Compound  Space group  Method  Result
Zn2AuTa  P4mm, no. 99  r2SCAN  shortest Zn–Zn bond length 2.63 Å; dNN(Au–Zn) 2.74 Å; dNN(Ta–Zn) 2.77 Å
Zn5MgY4  P4/mmm, no. 123  r2SCAN  dNN(Mg–Zn) 2.90 Å; dNN(Y–Zn) 3.06 Å
AgCeFr2I6  Fm-3m, no. 225  r2SCAN+U  dNN(Ag–I) 3.03 Å; dNN(Ce–I) 3.13 Å; dNN(Fr–I) 4.35 Å
Al8Ga3La3  Immm, no. 71  r2SCAN  dNN(Ga–Al) 2.61 Å; shortest Al–Al bond length 2.66 Å; dNN(La–Ga) 3.21 Å; dNN(La–Al) 3.28 Å
Sn2In3Ag  Cmmm, no. 65  r2SCAN  dNN(Ag–Sn) 2.92 Å; dNN(Ag–In) 3.15 Å; dNN(In–Sn) 3.24 Å
AuYCaSe3  Pnma, no. 62  r2SCAN  dNN(Au–Se) 2.63 Å; dNN(Y–Se) 2.88 Å; dNN(Ca–Se) 3.00 Å
SnHgAg2F8  P2/m, no. 10  r2SCAN  dNN(Sn–F) 1.97 Å; dNN(Hg–F) 2.03 Å; dNN(Ag–F) 2.43 Å
NpHgBaBr6  P312, no. 149  r2SCAN+rVV10  dNN(Np–Br) 2.78 Å; dNN(Ba–Br) 3.22 Å; dNN(Hg–Br) 3.47 Å
YAgNa2I6  R3, no. 146  r2SCAN+rVV10  dNN(Ag–I) 2.77 Å; dNN(Y–I) 2.97 Å; dNN(Na–I) 3.07 Å
NpTl2I4Br2  C2/m, no. 12  r2SCAN+rVV10  dNN(Np–Br) 2.73 Å; dNN(Np–I) 2.99 Å; dNN(Tl–Br) 3.38 Å
MoF4  Fmmm  r2SCAN+U+rVV10  dNN(Mo–F) 1.88 Å
VBiTlCl6  P-31c, no. 163  r2SCAN+U+rVV10  dNN(V–Cl) 2.51 Å; dNN(Bi–Cl) 2.72 Å; dNN(Tl–Cl) 3.15 Å
Al2W3V3  Pmm2, no. 25  r2SCAN  shortest V–V bond length 2.33 Å; dNN(V–W) 2.41 Å; shortest W–W bond length 2.49 Å; dNN(V–Al) 2.68 Å; dNN(W–Al) 2.71 Å
melilite-type distrontium zinc disilicate  -  r2SCAN  dNN(Si–O) 1.60 Å; dNN(Zn–O) 1.95 Å; dNN(Sr–O) 2.55 Å
CrS2 (chromium disulfide)  Fd-3m, no. 227  r2SCAN  dNN(Cr–S) 2.36 Å
AlRhF6  R-3  r2SCAN  dNN(Al–F) 1.81 Å; dNN(Rh–F) 1.98 Å
ThNiI  C2/m, no. 12  r2SCAN+rVV10  shortest Ni–Ni bond length 2.37 Å; dNN(Ni–Th) 2.68 Å; dNN(Th–I) 3.33 Å
AuNaP2  C2/c, no. 15  r2SCAN  shortest P–P bond length 2.20 Å; dNN(Au–P) 2.37 Å; dNN(Na–Au) 2.98 Å
SnPt2CaSi  P4/nmm, no. 129  r2SCAN  dNN(Pt–Si) 2.33 Å; dNN(Pt–Sn) 2.75 Å; dNN(Ca–Pt) 3.25 Å
Y3Al5  Pnma  r2SCAN  shortest Al–Al bond length 2.67 Å; dNN(Y–Al) 2.95 Å
Ag14InGa  Amm2  r2SCAN  shortest Ag–Ag bond length 2.88 Å; dNN(Ag–Ga) 2.90 Å; dNN(Ag–In) 2.91 Å
TlGeIrO6  P-31c  r2SCAN  dNN(Ge–O) 1.90 Å; dNN(Ir–O) 1.95 Å; dNN(Tl–O) 2.29 Å
CoCr2C  Pnma, no. 62  r2SCAN  dNN(Co–C) 1.88 Å; dNN(Cr–C) 2.10 Å
Al3Hf5  P63/mcm, no. 193  r2SCAN  dNN(Hf–Al) 2.80 Å; shortest Hf–Hf bond length 2.84 Å
LaLiCs2F6  Fm-3m, no. 225  r2SCAN  dNN(Li–F) 2.16 Å; dNN(La–F) 2.33 Å; dNN(Cs–F) 3.17 Å
BaAl2  P4/nmm  r2SCAN  shortest Al–Al bond length 2.77 Å; dNN(Ba–Al) 3.44 Å
Ag3Ni2Sc3  P-62m, no. 189  r2SCAN  dNN(Sc–Ni) 2.65 Å; dNN(Ni–Ag) 2.78 Å
Ga3Au4CaBa2  P-4m2, no. 115  r2SCAN  dNN(Au–Ga) 2.63 Å; dNN(Ca–Au) 2.91 Å; dNN(Ba–Au) 3.48 Å
AuScAs2  P4/nmm, no. 129  r2SCAN  shortest As–As bond length 2.74 Å; shortest Au–Au bond length 2.74 Å; dNN(Au–As) 2.81 Å; dNN(Sc–As) 2.83 Å
CePbLiSe3  P21/m, no. 11  r2SCAN+rVV10  dNN(Li–Se) 2.53 Å; dNN(Pb–Se) 2.95 Å; dNN(Ce–Se) 3.02 Å
Mn2CeSi2  I4/mmm, no. 139  r2SCAN  shortest Si–Si bond length 2.45 Å; dNN(Mn–Si) 2.49 Å; dNN(Ce–Si) 3.17 Å
PdBiCl6  C2/m, no. 12  r2SCAN+rVV10  dNN(Pd–Cl) 2.31 Å; dNN(Bi–Cl) 2.72 Å